At the r2SCAN level, Cs3Rb2NpF9 [P-3m1] shows an enthalpy of formation of -3.28 eV atom⁻¹.
At the r2SCAN level, Mg5Rh4Cu [P4/mmm] shows an enthalpy of formation of -0.41 eV atom⁻¹.
At the r2SCAN level, Na2Cu2MnSe4 [C2/m] shows an enthalpy of formation of -0.74 eV atom⁻¹.
At the r2SCAN level, Mg2Ir3PtSi4 [P-4m2] shows an enthalpy of formation of -0.70 eV atom⁻¹.